formula  space group  case  measured  theory  remark  result
orthorhombic Hf3Ni4Si4  #71  (015)-oriented surface, spin-unpolarized  -  r2SCAN  -  surface energy 2.22 J/m2
triclinic LiPt14TcO16  #2  -  -  r2SCAN  -  ΔEf -0.56 eV per atom
tetragonal KGaSb4Si2Se12  #112  -  -  HSE06  -  calculated minimum direct band gap 2.43 eV; calculated Eg (with SOC) 2.38 eV
hexagonal Hf4In3AlC2  #187  -  -  r2SCAN+rVV10  -  theoretical density 9.83 g/cm³; E_hull (compound itself excluded from the hull) 115 meV per atom; cohesive energy (E_coh) 5.97 eV per atom; DOS at EF 0.44 per eV per atom
TbPdTl  P-62m  -  -  r2SCAN  -  shear modulus of elasticity 30 GPa; Young's modulus E 82 GPa
rhombohedral CaCu3  #166  (0001)-oriented surface  -  RPBE  relaxed again to a volume 8% larger than its try's  adsorption energy of atomic oxygen at the GGA-RPBE level -0.75 eV; *CO adsorption energy ΔE from RPBE -1.02 eV; E_ads(O) − E_ads(CO) (RPBE) 0.27 eV
hexagonal ordered In0.5Al0.5Te  #186  (11-20)-oriented surface  -  r2SCAN  -  surface energy 0.51 J/m2
Ag15ZnSiP15N32  I-4  -  -  r2SCANh  -  V/N 10.9 Å3/atom
TlInSe2  I-42d  -  TlInSe2 (I4/mcm): band gap = 1.1 eV  HSE06  -  calculated E_gap 2.37 eV
ScWC2  P63/mmc  -  -  r2SCAN  -  E_ads(H) from r2SCAN -1.47 eV
Sr3SnI2  C2/m  -  -  r2SCAN+rVV10  -  calculated minimum direct band gap 0.63 eV
triclinic TlBi7Ga15IrO36  #1  -  -  r2SCANh  -  theoretical density 7.44 g/cm³